{"compound": "ScW2Ge", "space_group": "No. 2", "method": "r2SCAN", "mass per unit volume [g/cm3]": 11.54, "E_hull (compound itself excluded from the hull) [meV atom⁻¹]": 77, "cohesive energy E_c [eV per atom]": 6.33}
{"compound": "MoNi2Cu", "space_group": "Pmmn", "method": "r2SCAN", "mass per unit volume [g/cm3]": 9.69, "E_hull (compound itself excluded from the hull) [meV atom⁻¹]": 111, "cohesive energy E_c [eV per atom]": 4.63, "DOS at E_F [per eV per atom]": 0.68}
{"compound": "Mg3O2(SeO3)", "space_group": "R-3m", "method": "r2SCAN+rVV10", "volume [Å³ per atom]": 13.7}
{"compound": "NaMn3CrSe5", "space_group": "Ama2", "method": "HSE06", "magnetic moment [Bohr magnetons per atom]": 0.00}
{"compound": "lithium hexafluorosilicate", "space_group": "No. 150", "method": "the RPA on the volume (on r2SCAN's orbitals)", "equilibrium volume V_0 within the random phase approximation (RPA) [Å³ per atom]": 9.64}
{"compound": "Au2VSb", "space_group": "P21/m", "method": "r2SCAN+rVV10", "calculated E_g [eV]": 0.00}
{"compound": "CaPd5C3", "space_group": "P-3", "method": "r2SCAN", "formation energy from the elements [eV per atom]": -0.12}
{"compound": "ErZrSbO5", "space_group": "No. 54", "method": "r2SCAN+rVV10", "remark": "4f moments left out", "magnetic moment [Bohr magnetons per atom]": 0.00}